formula, symmetry, functional, remark, calculated band gap [eV], lab value
SrMnFeAs2, I-4m2, hybrid DFT (HSE06), -, 0.5, -
MgTiIrGa, "F-43m, #216", DFT (r2SCAN), -, 0.0, -
LaCu9Al4, "I4/mcm, #140", DFT (r2SCAN), -, 0.0, -
K3NaIr2O9, "P6_3/mmc, #194", hybrid DFT (HSE06), -, 0.7, -
NaCaBr3, "R-3, #148", hybrid DFT (HSE06), -, 5.9, -
SiO2, "I-4, #82", hybrid DFT (HSE06), -, 7.6, "SiO2 (amorphous, fused silica): band gap = 9.0 eV (298 K)"
Sm(OH)2Cl, "Pnma, #62", hybrid DFT (HSE06), 4f levels left out, 6.2, -
LiBa2AsO, "P2_1/m, #11", hybrid DFT (HSE06), -, 1.6, -
LiPu4O12, "P-1, #2", r2SCAN+U, -, 1.3, -
ordered Cs0.5Rb0.5HgCl3, "C2/c, #15", r2SCAN+rVV10, -, 3.3, -
Ca4N2Se, "Cmcm, #63", hybrid DFT (HSE06), -, 1.8, -
Fe4Ni3Pt4, "Immm, #71", DFT (r2SCAN), -, 0.0, -
In2NpI4Br2, C2/m, hybrid DFT (HSE06), -, 1.8, -
Mn2FeWO6, "P1, #1", GW (G0W0@HSE06), -, 2.1, -
Ba2HgThS5, "Cmc2_1, #36", r2SCAN+rVV10, -, 1.8, -
Li5MoO5, "C2/m, #12", hybrid DFT (HSE06), -, 1.5, -
Ag5BiO5, "C2/m, #12", hybrid DFT (HSE06), -, 0.0, -
C30H14F10, "P-1, #2", hybrid DFT (HSE06), -, 1.9, -
Ag2SiTeS4, P1, hybrid DFT (HSE06), -, 1.9, -
ordered Sn0.5Si0.5Se2, "P-42c, #112", hybrid DFT (HSE06), -, 1.2, -
BaLaMg2Ru, "P4/mmm, #123", DFT (r2SCAN), -, 0.0, -
Cs2CuU3O12, "R-3m, #166", hybrid DFT (HSE06), -, 0.0, -
Li2CuP4O12, "P-1, #2", hybrid DFT (HSE06), -, 4.4, -
Ni2MnS6, "C2/m, #12", hybrid DFT (HSE06), -, 0.5, -
Rb2AgAlSb2, "Ibam, #72", r2SCAN+rVV10, -, 0.5, -
BaHgO2, R-3m, hybrid DFT (HSE06), -, 4.0, -
RbLu(SeO3)2, "P6_3mc, #186", DFT (r2SCAN), -, 5.2, -
FrEuBr3, "Cmcm, #63", r2SCAN+rVV10, -, 1.1, -
NaTi2(AsO4)3, "R-3c, #167", hybrid DFT (HSE06), -, 4.3, -
LiPbSb, P4/nmm, hybrid DFT (HSE06), -, 0.5, -
NaCa2PuO6, "P2_1/c, #14", hybrid DFT (HSE06), -, 3.3, -
CsMgAsS3, "P2_1/m, #11", hybrid DFT (HSE06), -, 2.0, -